Calculated properties

- cubic thorium dioxide: the Bethe-Salpeter equation (on r2SCAN's bands, from G0W0's gap) computed photon energy of the first bright exciton (counted from G0W0's gap) 6.65 eV
- lithium difluorophosphate (LiPO2F2) [C2/m], gap: G0W0: the Bethe-Salpeter equation (on r2SCAN's bands, from G0W0's gap) computed photon energy of the first bright exciton (counted from G0W0's gap) 8.23 eV
- Ga2BAs2O8(AsO4) [C2], gap: G0W0: the Bethe-Salpeter equation (on r2SCAN's bands, from G0W0's gap) computed photon energy of the first bright exciton (counted from G0W0's gap) 6.62 eV
- orthorhombic barium germanate, gap: G0W0: the Bethe-Salpeter equation (on r2SCAN's bands, from G0W0's gap) computed photon energy of the first bright exciton (counted from G0W0's gap) 5.98 eV
- KLiS [P4/nmm], gap: G0W0: the Bethe-Salpeter equation (on r2SCAN's bands, from G0W0's gap) computed photon energy of the first bright exciton (counted from G0W0's gap) 4.86 eV
- Mg2Zn2Nb2O9 [P-3c1], gap: G0W0: the Bethe-Salpeter equation (on r2SCAN's bands, from G0W0's gap) computed photon energy of the first bright exciton (counted from G0W0's gap) 4.57 eV
- δ-lithium aluminate: the Bethe-Salpeter equation (on r2SCAN's bands, from G0W0's gap) computed photon energy of the first bright exciton (counted from G0W0's gap) 9.38 eV
- Rb2Ge2O5 [C2/c]: the Bethe-Salpeter equation (on r2SCAN's bands, from G0W0's gap) computed photon energy of the first bright exciton (counted from G0W0's gap) 5.50 eV
- Cs3VS4 [I-43m], gap: G0W0: the Bethe-Salpeter equation (on r2SCAN's bands, from G0W0's gap) computed photon energy of the first bright exciton (counted from G0W0's gap) 2.39 eV
- K3P4N6F4(PF6) [R-3], gap: G0W0: the Bethe-Salpeter equation (on r2SCAN's bands, from G0W0's gap) computed photon energy of the first bright exciton (counted from G0W0's gap) 6.61 eV
- KH4ClF4 [P2], gap: G0W0: the Bethe-Salpeter equation (on r2SCAN's bands, from G0W0's gap) computed photon energy of the first bright exciton (counted from G0W0's gap) 8.16 eV
- NiAs-type BaO [P63/mmc], gap: G0W0: the Bethe-Salpeter equation (on r2SCAN's bands, from G0W0's gap) computed photon energy of the first bright exciton (counted from G0W0's gap) 3.87 eV
- sodium bifluoride (NaHF2) [Pnnm], gap: G0W0: the Bethe-Salpeter equation (on r2SCAN's bands, from G0W0's gap) computed photon energy of the first bright exciton (counted from G0W0's gap) 10.49 eV
- CsSnVO4 [P3m1], gap: G0W0: the Bethe-Salpeter equation (on r2SCAN's bands, from G0W0's gap) computed photon energy of the first bright exciton (counted from G0W0's gap) 4.15 eV
- Rb2Si2O5 [C2/c], gap: G0W0: the Bethe-Salpeter equation (on r2SCAN's bands, from G0W0's gap) computed photon energy of the first bright exciton (counted from G0W0's gap) 6.59 eV
- S3O8 [P1], gap: G0W0: the Bethe-Salpeter equation (on r2SCAN's bands, from G0W0's gap) computed photon energy of the first bright exciton (counted from G0W0's gap) 5.50 eV
- Rb2NiCl6 [Fm-3m], gap: G0W0: the Bethe-Salpeter equation (on r2SCAN's bands, from G0W0's gap) computed photon energy of the first bright exciton (counted from G0W0's gap) 2.54 eV
- magnesium metaborate (MgB2O4) [C2/c], gap: G0W0: the Bethe-Salpeter equation (on r2SCAN's bands, from G0W0's gap) computed photon energy of the first bright exciton (counted from G0W0's gap) 9.84 eV
- boron nitride (BN) [P63/mmc]: the Bethe-Salpeter equation (on r2SCAN's bands, from G0W0's gap) computed photon energy of the first bright exciton (counted from G0W0's gap) 5.67 eV
- Rb2SeCl6 [Fm-3m]: the Bethe-Salpeter equation (on r2SCAN's bands, from G0W0's gap) computed photon energy of the first bright exciton (counted from G0W0's gap) 3.73 eV
- GaHf2NbO8 [I-4], gap: G0W0: the Bethe-Salpeter equation (on r2SCAN's bands, from G0W0's gap) computed photon energy of the first bright exciton (counted from G0W0's gap) 4.51 eV
- potassium chlorate (KClO3) [Pnma]: the Bethe-Salpeter equation (on r2SCAN's bands, from G0W0's gap) computed photon energy of the first bright exciton (counted from G0W0's gap) 6.93 eV
- KCdGeF7 [C2], gap: G0W0: the Bethe-Salpeter equation (on r2SCAN's bands, from G0W0's gap) computed photon energy of the first bright exciton (counted from G0W0's gap) 6.82 eV
- β-tin tetraborate, gap: G0W0: the Bethe-Salpeter equation (on r2SCAN's bands, from G0W0's gap) computed photon energy of the first bright exciton (counted from G0W0's gap) 6.15 eV